DFT results

Within DFT-HSE06, a Si vacancy near the interface of SiO2 on 4H-SiC(1-100) (3.8 Å into the 4H-SiC from interface 2, at a site bonded to 4 C) (remark: one site in one model; the defect moves or rebonds away from this site; this method missed its lab check) is found to have a transition level above valence band of amorphous SiO2 (+1/0) of 4.38 eV, a transition level below conduction band of amorphous SiO2 (+1/0) of 3.09 eV, a transition level above valence band of 4H-SiC (0/-2) of 2.43 eV, a transition level below conduction band of 4H-SiC (0/-2) of 0.71 eV, a transition level above valence band of amorphous SiO2 (0/-2) of 4.92 eV and a transition level below conduction band of amorphous SiO2 (0/-2) of 2.55 eV. Within DFT-HSE06, an O vacancy near the o-HfO$_{2}$(100)/a-SiO$_{2}$ interface (d = 5.9 Å from interface 2 into a-SiO$_{2}$, local coordination 2 × Si) (remark: one site in one model; a metastable level; this method missed its lab check) is found to have a transition level above valence band of amorphous SiO2 (+1/0) of 1.22 eV and a transition level below conduction band of amorphous SiO2 (+1/0) of 6.25 eV.